Calculated properties

Formula & Space group & System & Theory & Result \\
\hline
TiSi2C3 & Pmm2 & - & DFT-PBEsol & elastic Debye temperature 748.2 K \\
ZrIrCoAl & F-43m, No. 216 & -1.2% (001) biaxial strain & vdW-DF-cx & net magnetic moment 0.2 μB/atom \\